Relaxed structures from a DFT study of As on Si's site at the perfect screw dislocation in Si (Fd-3m)

They can include metastable forms and reference structures, such as a clean host or a free molecule. Learned potentials proposed many of the starting structures, and made any amorphous part.

The defect in the dipole's cell (AsSi575, charge +1), relaxed in r2SCAN:
576
Lattice="20.3435 -18.8596 1.9249 19.8426 18.8596 -1.9245 0 0 15.3992" pbc="T T T"
Si 28.891 9.815 -0.955
Si 13.287 8.963 -0.69
Si 26.657 9.074 -0.731
Si 13.28 6.607 -0.625
Si 15.506 9.769 -0.551
Si 24.413 13.009 -0.573
Si 17.763 5.877 -0.46
Si 24.438 5.929 -0.529
Si 19.974 9.04 -0.491
Si 22.195 9.845 -0.533
Si 15.509 12.127 -0.52
Si 22.189 12.203 -0.483
Si 19.981 6.684 -0.448
Si 17.726 12.933 -0.443
Si 17.791 3.523 -0.319
Si 17.704 15.287 -0.313
Si 19.914 16.105 -0.29
Si 13.57 -0.453 0.049
Si 15.734 0.364 -0.028
Si 39.064 0.387 0.01
Si 19.853 18.457 -0.044
Si 5.597 0.441 0.081
Si 28.781 0.538 0.274
Si 24.633 -3.508 0.396
Si 13.504 -2.812 0.359
Si 5.487 2.785 0.358
Si 34.528 3.473 0.389
Si 26.854 -2.686 0.514
Si 32.309 2.652 0.51
Si 11.319 -3.702 0.644
Si 7.718 3.507 0.608
Si 11.307 -6.021 0.718
Si 7.71 5.882 0.703
Si 29.141 -6.683 0.828
Si 30.015 6.671 0.847
Si 30.022 9.03 0.922
Si 9.055 -6.686 1.044
Si 9.926 9.012 0.97
Si 9.925 6.648 1.05
Si 31.357 -5.932 1.186
Si 31.381 -3.56 1.232
Si 27.751 3.684 1.249
Si 27.764 6.005 1.174
Si 12.162 9.752 1.192
Si 25.546 9.85 1.241
Si 12.204 2.677 1.35
Si 14.41 5.845 1.347
Si 25.545 12.214 1.302
Si 6.764 -2.664 1.379
Si 16.632 6.645 1.44
Si 23.323 6.709 1.406
Si 16.628 9.001 1.391
Si 23.319 9.066 1.374
Si 18.848 9.806 1.433
Si 14.388 12.907 1.394
Si 4.545 -3.487 1.501
Si 33.592 -2.797 1.538
Si 25.565 2.798 1.531
Si 14.425 3.486 1.493
Si 21.104 5.905 1.484
Si 18.841 12.161 1.477
Si 21.058 12.968 1.466
Si 10.286 -0.55 1.602
Si 18.915 2.736 1.639
Si 21.126 3.549 1.617
Si 21.03 15.322 1.606
Si 33.477 -0.453 1.799
Si 25.493 0.438 1.84
Si 23.33 -0.38 1.918
Si 2.2 0.417 1.907
Si 12.405 0.353 1.883
Si 18.987 0.386 1.905
Si 35.704 0.361 1.91
Si 16.781 -0.431 1.955
Si 6.676 -0.34 2.028
Si 19.159 -16.121 2.181
Si 21.37 -15.305 2.202
Si 21.274 -3.541 2.208
Si 16.831 -2.784 2.186
Si 21.348 -12.95 2.332
Si 19.086 -6.701 2.338
Si 21.305 -5.894 2.348
Si 14.619 -3.589 2.29
Si 23.483 -2.721 2.254
Si 35.656 2.705 2.265
Si 4.362 3.575 2.284
Si 16.882 -12.219 2.372
Si 23.567 -12.147 2.408
Si 16.875 -9.861 2.423
Si 23.565 -9.789 2.44
Si 19.096 -9.057 2.381
Si 14.632 -5.944 2.42
Si 14.659 -13.024 2.463
Si 25.782 -6.627 2.511
Si 10.154 -2.773 2.511
Si 12.414 -9.09 2.623
Si 25.787 -8.985 2.576
Si 12.417 -6.742 2.63
Si 27.973 -3.523 2.577
Si 31.154 3.481 2.555
Si 28.034 -5.889 2.701
Si 8.813 2.867 2.655
Si 31.152 5.848 2.697
Si 28.79 0.557 2.797
Si 8.711 0.561 2.931
Si 28.893 9.83 2.901
Si 7.935 -5.867 3.036
Si 11.059 5.848 3.044
Si 32.519 -6.757 3.107
Si 28.909 2.865 3.089
Si 26.663 9.075 3.146
Si 7.947 -3.498 3.155
As 30.254 -2.772 3.234
Si 11.061 3.481 3.183
Si 13.283 6.633 3.232
Si 26.661 6.717 3.159
Si 13.28 8.996 3.168
Si 24.438 5.934 3.329
Si 15.506 9.778 3.3
Si 22.192 9.838 3.314
Si 15.502 12.134 3.333
Si 24.41 12.999 3.266
Si 34.722 -3.598 3.449
Si 17.757 5.869 3.388
Si 19.976 6.677 3.398
Si 19.971 9.033 3.356
Si 22.188 12.196 3.364
Si 17.72 12.94 3.409
Si 3.396 -2.718 3.483
Si 15.564 2.698 3.475
Si 17.78 3.513 3.526
Si 24.453 3.58 3.455
Si 17.696 15.296 3.543
Si 36.932 -2.783 3.553
Si 22.243 2.769 3.563
Si 19.907 16.109 3.565
Si 26.762 -0.337 3.714
Si 3.242 -0.378 3.822
Si 36.878 -0.431 3.784
Si 15.605 0.356 3.83
Si 22.288 0.419 3.832
Si 39.085 0.386 3.835
Si 19.833 18.458 3.831
Si 13.38 -0.459 3.931
Si 20.099 -0.402 3.859
Si 5.407 0.436 3.899
Si 32.524 0.359 3.854
Si 22.496 -16.093 4.1
Si 18.032 -15.345 4.139
Si 17.95 -3.569 4.126
Si 20.161 -2.753 4.105
Si 24.63 -3.491 4.238
Si 13.49 -2.804 4.208
Si 30.383 -0.473 4.17
Si 5.473 2.795 4.21
Si 18.007 -12.988 4.276
Si 24.687 -12.931 4.335
Si 20.227 -12.18 4.267
Si 20.22 -9.823 4.308
Si 15.754 -6.727 4.332
Si 22.435 -6.66 4.298
Si 17.972 -5.924 4.257
Si 34.521 3.486 4.254
Si 13.539 -12.243 4.435
Si 15.757 -9.084 4.364
Si 22.443 -9.018 4.35
Si 24.659 -5.852 4.396
Si 26.849 -2.657 4.375
Si 32.293 2.686 4.394
Si 26.911 -12.151 4.506
Si 13.538 -9.889 4.501
Si 26.909 -9.796 4.519
Si 11.258 -3.526 4.458
Si 7.658 3.685 4.494
Si 11.266 -5.901 4.555
Si 7.67 6.004 4.569
Si 29.143 -6.691 4.7
Si 30.019 6.653 4.688
Si 29.14 -9.051 4.766
Si 9.93 9.024 4.824
Si 30.02 9.017 4.765
Si 9.051 -6.667 4.903
Si 9.923 6.665 4.895
Si 31.396 -6.032 5.008
Si 27.804 5.887 5.035
Si 27.81 3.512 5.134
Si 12.157 9.78 5.066
Si 25.531 9.873 5.089
Si 31.452 -3.717 5.158
Si 6.773 -2.696 5.199
Si 12.214 2.648 5.228
Si 14.409 5.832 5.194
Si 16.628 8.999 5.239
Si 23.313 9.068 5.226
Si 25.531 12.227 5.156
Si 4.551 -3.503 5.339
Si 14.433 3.469 5.347
Si 21.096 5.908 5.333
Si 16.632 6.64 5.29
Si 23.314 6.711 5.258
Si 18.85 9.805 5.281
Si 18.845 12.162 5.323
Si 14.387 12.913 5.253
Si 21.064 12.972 5.313
Si 33.627 -2.799 5.381
Si 25.578 2.79 5.381
Si 8.691 0.532 5.452
Si 18.906 2.737 5.484
Si 21.117 3.553 5.463
Si 21.04 15.328 5.451
Si 6.572 -0.372 5.732
Si 33.675 -0.444 5.698
Si 18.967 0.386 5.731
Si 25.685 0.447 5.663
Si 16.777 -0.434 5.758
Si 23.461 -0.372 5.759
Si 2.197 0.415 5.806
Si 35.84 0.366 5.77
Si 12.301 0.323 5.877
Si 19.167 -16.124 6.025
Si 21.379 -15.314 6.047
Si 16.824 -2.784 6.026
Si 14.614 -3.594 6.135
Si 21.289 -3.531 6.061
Si 23.506 -2.714 6.114
Si 35.679 2.705 6.109
Si 4.359 3.573 6.14
Si 21.353 -12.958 6.18
Si 16.883 -12.213 6.226
Si 19.099 -9.051 6.233
Si 19.092 -6.695 6.191
Si 21.312 -5.887 6.201
Si 14.659 -13.015 6.325
Si 23.573 -12.156 6.257
Si 16.877 -9.855 6.275
Si 23.564 -9.799 6.289
Si 14.631 -5.949 6.26
Si 12.407 -9.089 6.444
Si 25.791 -9.018 6.421
Si 12.408 -6.732 6.432
Si 25.782 -6.656 6.359
Si 28.001 -3.507 6.411
Si 8.822 2.754 6.361
Si 31.121 3.486 6.441
Si 10.164 -2.883 6.504
Si 28.006 -5.873 6.55
Si 31.135 5.856 6.555
Si 30.365 -0.571 6.686
Si 28.891 9.815 6.744
Si 10.267 -0.577 6.781
Si 7.918 -5.862 6.895
Si 30.241 -2.877 6.947
Si 11.042 5.845 6.886
Si 32.506 -6.721 7.008
Si 7.916 -3.497 7.034
Si 11.03 3.477 7.005
Si 26.652 6.727 6.96
Si 13.284 8.969 7.009
Si 26.656 9.075 6.967
Si 28.914 2.763 7.082
Si 13.278 6.612 7.073
Si 15.505 9.772 7.148
Si 24.412 13.009 7.127
Si 17.763 5.877 7.24
Si 24.438 5.929 7.17
Si 19.974 9.04 7.209
Si 22.195 9.846 7.166
Si 15.507 12.129 7.182
Si 22.189 12.204 7.218
Si 34.717 -3.595 7.315
Si 3.415 -2.72 7.325
Si 15.581 2.707 7.333
Si 24.448 3.574 7.3
Si 19.981 6.684 7.251
Si 17.724 12.933 7.257
Si 36.926 -2.781 7.415
Si 22.237 2.768 7.403
Si 17.791 3.523 7.38
Si 17.704 15.288 7.39
Si 19.914 16.105 7.41
Si 32.405 0.331 7.568
Si 22.286 0.416 7.635
Si 13.57 -0.453 7.748
Si 3.372 -0.377 7.68
Si 20.08 -0.403 7.684
Si 26.662 -0.369 7.708
Si 36.878 -0.432 7.686
Si 15.734 0.365 7.671
Si 39.066 0.388 7.71
Si 19.853 18.457 7.656
Si 5.597 0.441 7.78
Si 20.154 -2.753 7.949
Si 22.49 -16.091 7.962
Si 18.046 -15.337 7.984
Si 17.943 -3.565 7.972
Si 28.776 0.542 7.995
Si 18.014 -12.983 8.124
Si 20.233 -12.179 8.113
Si 22.435 -6.664 8.148
Si 17.965 -5.921 8.105
Si 24.642 -3.506 8.096
Si 13.504 -2.812 8.059
Si 5.487 2.785 8.058
Si 34.529 3.474 8.09
Si 24.689 -12.931 8.195
Si 20.222 -9.824 8.156
Si 15.752 -9.081 8.215
Si 22.443 -9.02 8.198
Si 15.746 -6.724 8.183
Si 24.658 -5.863 8.243
Si 26.861 -2.692 8.242
Si 32.309 2.655 8.214
Si 13.525 -12.229 8.289
Si 13.524 -9.864 8.349
Si 11.319 -3.702 8.343
Si 7.718 3.508 8.307
Si 26.904 -12.131 8.404
Si 26.907 -9.78 8.397
Si 11.307 -6.021 8.418
Si 7.71 5.882 8.402
Si 29.143 -6.674 8.541
Si 30.014 6.673 8.547
Si 29.143 -9.038 8.618
Si 30.022 9.031 8.621
Si 9.055 -6.685 8.744
Si 9.925 6.65 8.749
Si 9.926 9.014 8.67
Si 31.357 -5.903 8.886
Si 27.748 3.69 8.949
Si 27.763 6.008 8.872
Si 12.16 9.76 8.891
Si 25.546 9.85 8.941
Si 31.357 -3.529 8.99
Si 12.204 2.678 9.049
Si 14.409 5.847 9.045
Si 25.545 12.214 9.002
Si 6.763 -2.664 9.079
Si 16.632 6.645 9.14
Si 23.323 6.709 9.106
Si 16.627 9.002 9.09
Si 23.319 9.066 9.074
Si 18.847 9.806 9.133
Si 14.381 12.912 9.094
Si 4.544 -3.487 9.201
Si 33.586 -2.8 9.234
Si 25.564 2.797 9.231
Si 14.424 3.488 9.192
Si 21.104 5.905 9.183
Si 18.84 12.162 9.177
Si 21.057 12.968 9.166
Si 10.285 -0.55 9.302
Si 18.915 2.736 9.338
Si 21.126 3.548 9.316
Si 21.028 15.322 9.307
Si 33.48 -0.456 9.514
Si 25.496 0.439 9.541
Si 23.332 -0.38 9.617
Si 2.2 0.417 9.607
Si 12.405 0.354 9.582
Si 18.987 0.386 9.604
Si 35.704 0.363 9.612
Si 16.781 -0.431 9.654
Si 6.676 -0.34 9.727
Si 19.16 -16.12 9.881
Si 21.371 -15.305 9.902
Si 21.276 -3.54 9.908
Si 16.832 -2.784 9.885
Si 21.348 -12.95 10.032
Si 19.087 -6.701 10.037
Si 21.305 -5.894 10.048
Si 14.62 -3.589 9.989
Si 23.486 -2.722 9.954
Si 35.658 2.706 9.966
Si 4.362 3.574 9.984
Si 16.883 -12.219 10.072
Si 23.566 -12.148 10.107
Si 16.875 -9.861 10.123
Si 23.564 -9.791 10.139
Si 19.097 -9.057 10.08
Si 14.632 -5.943 10.119
Si 14.659 -13.023 10.164
Si 25.788 -6.63 10.213
Si 10.154 -2.773 10.211
Si 12.414 -9.089 10.322
Si 25.784 -8.985 10.277
Si 12.417 -6.741 10.329
Si 28.039 -3.497 10.283
Si 31.153 3.485 10.259
Si 28.024 -5.865 10.402
Si 8.813 2.867 10.354
Si 31.153 5.85 10.396
Si 28.8 0.566 10.514
Si 8.71 0.561 10.631
Si 28.893 9.83 10.601
Si 7.935 -5.867 10.735
Si 11.059 5.848 10.742
Si 32.511 -6.749 10.808
Si 28.906 2.872 10.787
Si 26.663 9.076 10.846
Si 7.946 -3.498 10.854
Si 30.244 -2.77 10.932
Si 11.061 3.481 10.882
Si 13.283 6.634 10.931
Si 26.661 6.718 10.858
Si 13.279 8.997 10.865
Si 24.438 5.935 11.029
Si 15.505 9.779 10.999
Si 22.193 9.838 11.014
Si 15.5 12.135 11.03
Si 24.41 12.998 10.966
Si 34.715 -3.593 11.15
Si 17.757 5.869 11.087
Si 19.976 6.677 11.097
Si 19.971 9.033 11.055
Si 22.188 12.195 11.064
Si 17.718 12.941 11.109
Si 3.394 -2.718 11.184
Si 15.564 2.699 11.174
Si 17.78 3.513 11.225
Si 24.452 3.581 11.154
Si 17.691 15.296 11.244
Si 36.926 -2.784 11.253
Si 22.243 2.769 11.263
Si 19.903 16.108 11.266
Si 26.766 -0.338 11.412
Si 3.242 -0.378 11.522
Si 36.878 -0.431 11.485
Si 15.605 0.356 11.529
Si 22.288 0.419 11.53
Si 39.084 0.386 11.535
Si 19.832 18.458 11.531
Si 13.38 -0.459 11.63
Si 20.099 -0.402 11.558
Si 5.407 0.436 11.599
Si 32.5 0.36 11.558
Si 22.495 -16.094 11.8
Si 18.033 -15.344 11.839
Si 17.951 -3.569 11.826
Si 20.162 -2.753 11.803
Si 30.381 -0.546 11.834
Si 24.632 -3.489 11.94
Si 13.49 -2.803 11.908
Si 5.473 2.794 11.909
Si 18.007 -12.987 11.976
Si 24.687 -12.932 12.034
Si 20.228 -12.18 11.967
Si 20.22 -9.823 12.007
Si 22.442 -9.018 12.049
Si 15.755 -6.726 12.032
Si 22.435 -6.659 11.998
Si 17.973 -5.924 11.956
Si 34.521 3.49 11.952
Si 13.54 -12.241 12.135
Si 15.758 -9.083 12.064
Si 24.658 -5.851 12.092
Si 26.849 -2.664 12.054
Si 32.299 2.684 12.091
Si 26.91 -12.152 12.205
Si 13.539 -9.887 12.201
Si 26.91 -9.797 12.217
Si 11.259 -3.526 12.157
Si 7.658 3.683 12.194
Si 11.266 -5.901 12.254
Si 7.669 6.002 12.268
Si 29.147 -6.69 12.389
Si 30.019 6.654 12.388
Si 29.139 -9.048 12.464
Si 9.93 9.021 12.519
Si 30.02 9.017 12.464
Si 9.051 -6.667 12.602
Si 9.922 6.663 12.594
Si 31.397 -6.024 12.717
Si 27.804 5.889 12.735
Si 31.418 -3.705 12.796
Si 27.809 3.515 12.831
Si 12.158 9.771 12.769
Si 25.531 9.873 12.79
Si 6.773 -2.697 12.899
Si 12.214 2.648 12.927
Si 14.41 5.832 12.893
Si 16.628 8.999 12.938
Si 23.313 9.067 12.925
Si 25.532 12.226 12.855
Si 4.552 -3.504 13.038
Si 14.433 3.469 13.046
Si 21.096 5.908 13.032
Si 16.632 6.64 12.99
Si 23.314 6.711 12.957
Si 18.85 9.805 12.981
Si 18.845 12.162 13.021
Si 14.385 12.91 12.953
Si 21.064 12.972 13.013
Si 33.598 -2.809 13.078
Si 25.577 2.792 13.08
Si 8.691 0.531 13.151
Si 18.906 2.737 13.184
Si 21.117 3.553 13.163
Si 21.04 15.328 13.151
Si 33.668 -0.451 13.388
Si 6.572 -0.373 13.432
Si 18.966 0.386 13.43
Si 25.683 0.448 13.353
Si 16.777 -0.434 13.457
Si 23.459 -0.371 13.458
Si 2.197 0.415 13.506
Si 35.832 0.364 13.468
Si 12.301 0.323 13.576
Si 19.167 -16.124 13.725
Si 21.378 -15.314 13.747
Si 16.824 -2.784 13.725
Si 14.614 -3.594 13.834
Si 21.286 -3.53 13.763
Si 23.502 -2.713 13.81
Si 35.678 2.704 13.806
Si 4.358 3.573 13.84
Si 21.353 -12.958 13.88
Si 16.884 -12.211 13.925
Si 19.099 -9.05 13.933
Si 19.091 -6.694 13.891
Si 21.311 -5.886 13.899
Si 14.662 -13.013 14.024
Si 23.572 -12.156 13.957
Si 16.878 -9.854 13.975
Si 23.564 -9.8 13.988
Si 14.631 -5.948 13.96
Si 12.408 -9.089 14.144
Si 25.791 -9.019 14.119
Si 12.408 -6.732 14.131
Si 25.782 -6.657 14.054
Si 28.002 -3.509 14.094
Si 8.822 2.754 14.061
Si 31.124 3.486 14.134
Si 28.006 -5.874 14.239
Si 10.164 -2.883 14.204
Si 31.136 5.855 14.254
Si 30.362 -0.57 14.354
Si 10.267 -0.578 14.481
Si 7.918 -5.862 14.594
Si 30.241 -2.874 14.625
Si 11.043 5.844 14.585
Si 32.509 -6.733 14.697
Si 7.916 -3.497 14.733
Si 11.03 3.476 14.705
Si 26.653 6.725 14.661
Si 28.916 2.764 14.777
Si 34.706 -3.597 15.001
Si 3.415 -2.72 15.025
Si 15.58 2.706 15.033
Si 24.448 3.574 14.999
Si 36.917 -2.782 15.117
Si 22.236 2.769 15.103
Si 32.396 0.33 15.255
Si 22.285 0.416 15.333
Si 3.372 -0.377 15.379
Si 20.079 -0.402 15.384
Si 26.659 -0.36 15.402
Si 36.874 -0.432 15.382
Si 20.152 -2.752 15.649
Si 22.489 -16.092 15.661
Si 18.044 -15.337 15.683
Si 17.941 -3.564 15.672
Si 18.014 -12.984 15.823
Si 20.232 -12.179 15.812
Si 22.433 -6.664 15.847
Si 17.965 -5.92 15.805
Si 24.689 -12.931 15.894
Si 20.222 -9.824 15.855
Si 15.752 -9.081 15.915
Si 22.443 -9.02 15.897
Si 15.745 -6.724 15.883
Si 24.657 -5.865 15.937
Si 13.526 -12.228 15.988
Si 13.524 -9.864 16.049
Si 26.904 -12.133 16.104
Si 26.906 -9.782 16.094
Si 29.143 -9.046 16.315
